First-principles data

dehydrated amorphous SiO2 with strained, exposed Si sites and 1.4 free OH/nm², C atom (bonded to 3 H and C) of intact adsorbed EtCOOH, coverage 0.69 × 10¹⁴ cm⁻² by r2SCAN ΔSCF on r2SCAN+rVV10 geometries (remark: its lab check passed, but had no case like this; one small patch, and a learned potential made the glass; the surface is metastable, as it has a lower form; at best metastable, as a reacted form is lower) => core-level C 1s binding energy (from the vacuum level of the adsorbate-free surface, calibrated to one measured line) 291.39 eV